We ran PBEsol on Sr2CaO3 [P-3m1] and found that its volume per atom is 15.7 Å3/atom.